Simulation summary

Compound; Symmetry; System; Theory; Calculated largest gap near EF [eV]; Calculated HOMO-LUMO energy gap ΔEHL [eV]
ZnBa2O3; C2/c; germanium substitutional on oxygen (site 1 of 4), on 1 of 12 sublattice sites; PBEsol; 1.097; 1.097